{"formula": "tetragonal Rb4MgH6", "sg": "P4/mnc", "xc": "r²SCAN shifted to the HSE06 gap", "refractive index in the long-wavelength limit": 1.64, "high-frequency dielectric constant": 2.67, "real part of the complex refractive index at 589 nm": 1.68, "long-wavelength birefringence": 0.012, "birefringence at a wavelength of 589 nm": 0.012, "Abbe number Vd": 18}
{"formula": "monoclinic K2Na2IO6", "sg": "C2/m", "xc": "HSE", "magnitude of the largest O magnetic moment within atomic spheres [μ_B]": 0.24}
{"formula": "CuMgP2O7", "sg": "P-1", "xc": "r²SCAN+U", "P–O nearest-neighbor distance [Å]": 1.50, "Cu–O nearest-neighbor distance [Å]": 1.94, "Mg–O nearest-neighbor distance [Å]": 2.02}
{"formula": "rhombohedral Ra2CuO2Cl", "sg": "R-3m", "xc": "r²SCAN+rVV10", "Pugh's ratio B/G": 3.48, "longitudinal sound velocity vL [km s⁻¹]": 3.23, "shear wave velocity [km s⁻¹]": 1.47, "mean sound velocity vm [km s⁻¹]": 1.66, "characteristic Debye temperature Θ [K]": 165, "minimum lattice thermal conductivity κ_min [W/m-K]": 0.38}
{"formula": "rhombohedral KHoS2", "sg": "R-3m", "xc": "r²SCAN+rVV10", "electron mass m* in the basal (ab) plane [m0]": 0.48, "me* along c [m0]": 0.70}
{"formula": "CuMnS2", "sg": "I-42d", "xc": "r²SCAN", "volume per atom [Å³/atom]": 18.9}
{"formula": "Ba2MgSnTe5", "sg": "Cmc21", "xc": "r²SCAN+rVV10", "volume per atom [Å³/atom]": 35.9}
{"formula": "orthorhombic Rb2LiNbSe4", "sg": "Fddd", "xc": "r²SCAN+rVV10", "volume per atom [Å³/atom]": 31.6}